- nitrogen substituting for oxygen in amorphous InGaZnO₄ with a low density of 5.24 g/cm³, at an O position whose bonds measured 1.82 and 1.89 Å to Ga and 2.03 Å to Zn before the defect was introduced: HISS (remark: a learned potential made the glass; not checked against measurements, and a related check on crystals missed; one site in one model) reaction energy E_r for occupying the vacant O site from ½N₂ (charge state going from 0 to -1, electron chemical potential at the CBM, negative if downhill) -0.98 eV, reaction energy E_r for occupying the vacant O site from ½N₂ (charge state going from +2 to -1, electron chemical potential at the CBM, negative if downhill) -0.86 eV
- F on O's site in amorphous Ga2O3, at an O site originally bonded to Ga at 1.79 Å, Ga at 1.86 Å, Ga at 1.98 Å: HSE06 (remark: a learned potential made the glass; not checked against measurements; one site in one model) reaction energy E_r for occupying the vacant O site from ½F₂ (charge state going from 0 to +1, electron chemical potential at the CBM, negative if downhill) -3.18 eV, reaction energy E_r for occupying the vacant O site from ½F₂ (charge state going from +2 to +1, electron chemical potential at the CBM, negative if downhill) -5.87 eV
- F on O's site in amorphous In-Zn oxide (In:Zn = 2:1), at an O site originally bonded to Zn at 1.96 Å, Zn at 2.04 Å, In at 2.13 Å, In at 2.20 Å: r²SCAN (remark: a learned potential made the glass; not checked against measurements; one site in one model) reaction energy E_r for occupying the vacant O site from ½F₂ (charge state going from 0 to +1, electron chemical potential at the CBM, negative if downhill) -4.97 eV, reaction energy E_r for occupying the vacant O site from ½F₂ (charge state going from +2 to +1, electron chemical potential at the CBM, negative if downhill) -3.88 eV
- F occupying the oxygen site in amorphous 1:3:2 In-Ga-Zn oxide, first coordination shell of the O site before defect formation: Ga 1.79 Å, Zn 1.94 Å, Zn 2.10 Å, In 2.41 Å: HISS (remark: a learned potential made the glass; not checked against measurements; one site in one model) reaction energy E_r for occupying the vacant O site from ½F₂ (charge state going from 0 to +1, electron chemical potential at the CBM, negative if downhill) -3.45 eV, reaction energy E_r for occupying the vacant O site from ½F₂ (charge state going from +2 to +1, electron chemical potential at the CBM, negative if downhill) -5.78 eV